Computed values

1. NiGa₂O₄ (Imma): r2SCAN+U electron effective mass along the b axis 0.32 m₀, electron effective mass along the a axis 0.36 m₀, effective electron mass in the c direction 0.39 m₀
2. C₁₁H₁₂AgBrN₂ (P1̄): r2SCAN+rVV10 DOS effective mass m_d* of the conduction band 7.7 m₀, 300 K effective density of conduction-band states N_C 5.4e+20 cm^-3, splitting between the lowest and second-lowest conduction bands 0.29 eV, hole effective mass 1.7 m₀, valence band DOS mass 3.4 m₀, N_v at 300 K 1.6e+20 cm^-3
3. YCrTaO₆ (P3̄1c): r2SCAN+U V_zz(Y) -2.75 ×10²¹ V/m², EFG asymmetry parameter η at the Y site 0.00, V_zz(Cr) 9.63 ×10²¹ V/m², EFG asymmetry parameter η at the Cr site 0.00, magnitude of the Cr quadrupole coupling constant 34.9 MHz, Cr NQR frequency ν_NQR (highest line) 17.5 MHz
4. Hf₂TaTe₆ (C2/m): r2SCAN+rVV10 optical dielectric constant (real part, 633 nm) 1.3, imaginary relative permittivity (2nk) at 633 nm 4.7
5. YFeCoSi₂ (I4̄m2): r²SCAN elastic stiffness constant C11 254 GPa, elastic stiffness constant C12 51.6 GPa, elastic stiffness constant C13 65.3 GPa, elastic stiffness constant C33 230 GPa, elastic stiffness constant C44 108 GPa, elastic stiffness constant C66 122 GPa
6. Zr₂WPd (P4/mmm): r²SCAN calculated energy gap including spin-orbit interaction 0.00 eV
7. Sc3Mg2Pt3 (P63/mcm): r²SCAN magnitude of the Mg quadrupole coupling constant 0.329 MHz, Mg NQR frequency ν_NQR (highest line) 0.099 MHz
8. Co₄Ni₈Rh (C2/m): r²SCAN cobalt 3d density of states at the Fermi energy per eV per cobalt atom 0.87, nickel 3d density of states at the Fermi energy per eV per nickel atom 0.74, rhodium 4d density of states at the Fermi energy per eV per rhodium atom 0.64